Computed values

AsS⁺ formation from gas-phase AsS$_{2}$ (e⁻ + AsS$_{2}$ → AsS⁺ + S + 2e⁻) / B2GP-PLYP-D3(BJ)//ωB97X-D3(BJ) (remark: not checked against measurements) / thermochemical threshold energy at 0 K: 10.40 eV
gas-phase DEA reaction ReO$_{2}$(OH) + e⁻ → ReO(OH)⁻ + O / r2SCAN-D4//ωB97X-D3(BJ) (remark: not checked against measurements) / thermochemical threshold energy at 0 K: 5.61 eV